Computed values

crystal	symmetry	case	functional	remark	energy relative to the P-6m2 ordering [meV atom⁻¹]
LaIBr	P-3m1	P-3m1 atomic arrangement with 10% mixed pairs	optB88-vdW	doubtful: it includes the strain energy of another functional's geometry	-1.492